Crystal & Symmetry & System & Method & Remark & Result \\
\hline
a-InGaZnO$_4$ at a low density of 4.75 g/cm³ & - & In atom (bonded to 4 O and 1 H; to 4 O without the defect; 2.28 Å from the defect) at interstitial H (charge -1; as H on metal; nearest metals Ga at 1.6 Å, In at 2.3 Å, Zn at 2.7 Å, Ga at 3.0 Å and Ga at 3.0 Å) & r²SCAN & not checked against measurements; a learned potential made the glass; usually not the lowest form at this charge; includes a lasting rearrangement of the glass; without the cell's charged background, about 0.2 eV higher per unit of positive charge; with the core hole its sign may differ & initial-state In 1s binding-energy shift (relative to its element's mean in the defect-free film) -0.03 eV; initial-state In 1s binding-energy shift (relative to the same atom without the defect) -0.47 eV \\
the gas-phase oxidative addition W(CO)5 + Si2H6 → W(SiH3)2(CO)5 & - & - & PBE0-D3(BJ)//ωB97X-D3(BJ) & the same calculation in ωB97M-V missed its lab check on transition metals' reaction enthalpies; the bond is only partly broken in the product & reaction enthalpy at 298 K -89.4 kJ/mol \\
amorphous Al$_2$O$_3$ with 7.2 OH/nm² & - & reaction MoCl5 → MoCl4* + Cl* at a full inhibitor layer of CF3C2H4SH (bound by CF3C2H4SH + OH* → C3H4SF3* + H2O; 2.7 per nm²), less one molecule per cell,, 1.11 nm² cell, gas at 10 Pa & transition-state theory on rev-vdW-DF2//r²SCAN+rVV10 & not checked against measurements; a product has no bond to the surface, and might desorb; from a constrained structure, not a true saddle; one patch of a glass that a learned potential made; other bonds change too; the product can fall back, so it assumes a further step that takes 1 s; the slab has a lower form; with estimated vibrations & log10 of the net rate per site in s⁻¹, ignoring competing reactions (250 °C) -1.0; log10 of the net rate per site in s⁻¹, ignoring competing reactions (400 °C) -0.8; log10 of the net rate per site in s⁻¹, ignoring competing reactions (550 °C) -2.4 \\
YRu2Si2 & I4/mmm & - & HSE06 & not checked against measurements & Fermi surface area summed over both spins 21.9 Å⁻²; mean Fermi velocity 6.90 ×10⁵ m/s; density of states at the Fermi level 0.342 states/(eV atom) \\
atomic S adsorbed on α-cristobalite SiO2(101) with 2.4 OSiMe3 and 2.4 OH per nm² & - & coverage 0.61 per nm², reacted: CH3S (with CH3 from the surface, on Si) & r²SCAN+rVV10 & not checked against measurements; one of several forms of this termination; other products may be lower & reactive adsorption energy from the gas (negative if exothermic) -3.31 eV \\
reaction cyclo[CH(SiH3)CHCHCHCH]* → cyclo[CH(SiH2)CHCHCHCH]* + H* on Si/Ti-terminated C54-TiSi2(131) (axes a < b < c) & - & - & r²SCAN+rVV10//rev-vdW-DF2 & the same calculation in rev-vdW-DF2 missed its lab check & activation barrier from the adsorbed reactant 0.07 eV; energy of the transition state relative to the gas-phase reactant -2.41 eV \\
polar orthorhombic (Pca21) HfO2 with Sn on 6.25% of the cation sites & - & (001) film at -2% biaxial strain, one quasi-random Hf30Sn2O64 cell, single domain, axis 1 the long one and 3 along the polarization as counted from fluorite & LDA & not checked against measurements & elastic constant C11 483 GPa; elastic constant C22 424 GPa; elastic constant C33 436 GPa; elastic constant C23 161 GPa; elastic constant C13 155 GPa; elastic constant C12 216 GPa \\
monoclinic hafnium oxide & P2$_1$/c, monoclinic & pair made of interstitial H and interstitial H, net spin 1 μB at charge -1 and 0 μB at charge -2, in a metastable form at charge -2 & DD-r²SCAN & one charge is never the lowest (negative U); the pair isn't bound at some charges; one vibration describes it poorly; such values missed their lab check & Huang Rhys factor (charge -1, from the geometry of charge -2) 25; effective phonon energy (charge -1, along the -1/-2 configuration coordinate) 108 meV; Huang Rhys factor (charge -2, from the geometry of charge -1) 55; effective phonon energy (charge -2, along the -1/-2 configuration coordinate) 40 meV \\
yttrium monosilicide & Cmcm, orthorhombic & 0.2 at.% excess Si & RPBE + transition-state theory with r²SCAN vibrations & the same calculation in r2SCAN missed its lab check on diffusion in compounds; a lower path may exist & Arrhenius activation energy at 300 °C of the net-transport (not tracer) diffusivity of whole formula units (along c) 2.48 eV; log10 of the net-transport (not tracer) diffusivity of whole formula units in cm²/s at 100 °C (along c) -35.9; log10 of the net-transport (not tracer) diffusivity of whole formula units in cm²/s at 300 °C (along c) -24.2; log10 of the net-transport (not tracer) diffusivity of whole formula units in cm²/s at 400 °C (along c) -21.0 \\
β-Ga2O3 & C2/m & Hg on Ga's site, on the Ga site with 6 O neighbours at a mean 2.00 Å, net spin 1 μB at charge 0 and 0 μB at charge -1 & HSE06 & - & transition level above valence band (0/-1) 1.63 eV; transition level below conduction band (0/-1) 2.58 eV \\
zinc-blende GaAs & F-43m & Na on Ga's site & r²SCAN & - & distance from the Na atom to its nearest neighbour, As (charge -1) 2.60 Å; displacement of the Na atom from the lattice site (charge -1) 0.67 Å; distance from the Na atom to its nearest neighbour, As (charge -2) 2.55 Å; displacement of the Na atom from the lattice site (charge -2) 0.08 Å \\
dissociation of adsorbed SiN into adsorbed N and adsorbed Si on the Si-terminated CoSi$_2$(111) surface & - & - & RPBE//rev-vdW-DF2 & not checked against measurements; the surface itself rearranges & reaction energy (each species adsorbed separately) 0.87 eV \\
gaseous tris(acetylacetonato)indium (In(acac)3) & - & C atom (bonded to H and 2 C; one of 3 alike), isolated molecule & RPBE ΔSCF on r²SCAN+rVV10 geometries & its lab check passed, but lacked some of these elements & core-level C 1s binding energy (from the vacuum level, calibrated to one measured line) 289.32 eV; core-level C 1s binding-energy shift (relative to C bonded to 4 H in gaseous CH4) -1.52 eV \\
loss of one H atom from adsorbed AlH(CH$_3$)$_2$Br to the Al/Sc-terminated Al$_3$Sc(111) surface, leaving Al(CH$_3$)$_2$Br* and H* & - & - & harmonic transition-state theory on optB88-vdW//rev-vdW-DF2 & the same calculation in rev-vdW-DF2 missed its lab check on barriers; only an estimate, as no saddle converged & log10 of the forward rate constant in s⁻¹ (200 °C) 12.3; log10 of the forward rate constant in s⁻¹ (300 °C) 12.3; log10 of the forward rate constant in s⁻¹ (400 °C) 12.2; log10 of the backward rate constant in s⁻¹ (300 °C, per site at unit coverages) 10.6 \\
self-localized holes in the peroxide configuration (q = +2) in an amorphous Ga-Zn-O network with 5 Ga to every 1 Zn & - & on atoms within a few Å of an O site at the top of the valence band, originally bonded to Ga at 1.81 Å, Zn at 1.88 Å, Zn at 1.96 Å, Fermi level at the conduction band minimum, against the perfect film & HSE06 & a learned potential made the glass; not checked against measurements, and a related check on crystals missed; one site in one model & formation energy (charge +2) 5.50 eV \\
wurtzite AlN doped with 16.7% Gd on the cation sites & - & (0001) film at -2% biaxial strain, one quasi-random Al40Gd8N48 cell & r²SCAN & the same calculation in r2SCAN+rVV10 missed its lab check & optical permittivity perpendicular to c 4.81; optical permittivity along c 4.97 \\